Formula; Space group; Case; Method; Remark; Result
amorphous mixed oxide of indium, gallium and zinc in the atomic proportions 2:1:2; -; "In atom (bonded to 6 O; 2.63 Å from the defect) at interstitial H (charge -1; as a hydroxyl; nearest metals Ga at 2.3 Å, Ga at 2.5 Å, Ga at 2.6 Å, Zn at 2.6 Å and In at 2.6 Å)"; LAK on r²SCAN geometries; "such values missed their lab check, which had only other elements; a learned potential made the glass; metals trap two of the electrons, and in HSE06 such forms are almost never as stable as charge +1; includes a lasting rearrangement of the glass"; ¹¹⁵In NQCC (C_Q) 202 MHz
monoclinic HfO2; -; Nb_Hf-In_Hf associate, total spin moment of 1 μB in the -1 charge state and 2 μB in the -2 charge state, with a metastable structure in the -1 charge state; DD-r²SCAN; the pair isn't bound at some charges; "(1-/2-) level relative to the valence band maximum 5.11 eV; (1-/2-) level's depth below the conduction band minimum 1.47 eV"
gallium-doped ZrO2 in the polar Pca2_1 phase, Ga on 6.25% of cation sites with compensating V_O on 1.56% of O sites; -; film orientation (001), biaxial strain -1%, one Zr30Ga2O63 SQS, switching path: uniform, via Pbcm, oxygen through the cation planes; r²SCAN+rVV10; not checked against measurements; "ferroelectric switching energy barrier 119.6 meV per formula unit; energy of the switched state referenced to the as-built state, dopants staying on the same sites 11.2 meV per formula unit; spontaneous polarization Ps (half the switched charge along c) 70.7 μC cm⁻²"
reaction Ir(C2H4)2(acac)(g) → Ir(s) + 2 CH2CO(g) + 2 C2H4(g) + 1/2 C2H2(g) + H2(g); -; acac: acetylacetonate; ωB97M(2) with measured sublimation enthalpies; the same calculation in ωB97M-V missed its lab check; enthalpy of reaction at 298 K 4.42 eV
4H-SiC; -; point defect Pt_i, 4H polytype, charge -2, atom: Si with 2 C at 1.83 to 1.87 Å, 1 Pt at 2.15 Å and 3 Si at 2.42 to 2.59 Å, 2.1 Å from the defect; DFT (r2SCAN); -; "net Bader charge on Si in the ground state 1.68 e; Δq_Bader(Si) relative to the pristine bulk -1.06 e"
HfSiO4; I4_1/amd; V_O-Al_Si associate, charge 0, spin 1/2, about Cs symmetry, nucleus: O with 1 Al at 1.72 Å and 2 Hf at 2.04 to 2.20 Å, 1.72 Å from the atom with the most spin, mean of 2 alike; hybrid DFT (HSE06); -; integrated p spin density inside the atomic PAW sphere 0.017 electrons
C_O with added H near the a-Al2O3/a-InGaZn4O7 interface; -; within non-crystalline InGaZn4O7, 1.9 Å from interface no. 1; HISS; "one site in one model; includes a wider rearrangement of the stack; the passivant doesn't stay bonded at the defect; not checked against measurements"; "H binding energy at fixed charge state q = +4 (free-atom reference, positive = bound) 1.39 eV; H binding energy at fixed charge state q = 0 (free-atom reference, positive = bound) 3.84 eV"
elementary step HCOOH* → HCOO* + H* on (CH3)3CN-covered Mo(110) with 1.7 preadsorbed (CH3)3CN per nm²; -; in-plane cell area 1.75 nm²; harmonic transition-state theory on optB88-vdW//rev-vdW-DF2; "the same calculation in rev-vdW-DF2 missed its lab check on clean surfaces' barriers; any barrier to entering the layer is left out; further bonds break past the saddle"; log₁₀ of the reaction probability per gas-surface collision at 300 °C, without blocking by the layer 0.0
reaction SiH3CH3* → SiH2CH3* + H* on Si-terminated IrSi(011) (axes b < a < c) precovered with 4.4 PF3 per nm²; -; in-plane cell area 1.57 nm²; optB88-vdW//rev-vdW-DF2; not checked against measurements; ΔE_rxn (species adsorbed separately) -0.40 eV
a-GaZnO (Ga:Zn = 2:1); -; "O atom (bonded to 2 Ga and 1 Zn; 3.36 Å from the defect) at an O vacancy (charge 0; the missing O was bonded to 2 Ga and 1 Zn; nearest metals Zn at 1.3 Å, Ga at 1.6 Å, Ga at 2.8 Å, Ga at 3.2 Å and Ga at 3.5 Å)"; HSE06 on r²SCAN geometries; "such values missed their lab check; a learned potential made the glass; includes a lasting rearrangement of the glass"; electric quadrupole coupling constant C_Q of the O-17 nucleus -5.52 MHz
amorphous In-Ga oxide (In:Ga = 1:5); -; O atom (bonded to 2 In and 1 Ga at 1.92 to 2.05 Å), defect-free, quenched sample 7; LAK on r²SCAN geometries; "such values missed their lab check; a learned potential made the glass"; electric quadrupole coupling constant C_Q of the O-17 nucleus 5.63 MHz
fluorinated (111) facet of bixbyite In2O3 carrying 3.4 F per square nanometre; -; reaction In* + 3 F* + en(g) → In vacancy + InF3(en)(g) (en = ethylenediamine) at a top In atom (originally bonded to 3 O and 3 F), surface area of 1.78 nm² per cell; HSE06-D3(BJ)//r²SCAN+rVV10; not checked against measurements; overall energy of reaction per atom etched 4.03 eV